Formula  Functional  Minimum adsorbate–surface C–Rh distance [angstrom]  Longest carbon-carbon bond length in the adsorbate [angstrom]  Maximum C-H bond length within the adsorbate [angstrom]
CCHCHCHCC adsorbed on Rh(100)  rev-vdW-DF2  1.99  1.44  1.10